- InAlO3 (R3c): DFT-LDA mean electron mass 0.30 m_e
- Sc2BiO4Br (P4/mmm): GGA-PBEsol mean electron mass 0.84 m_e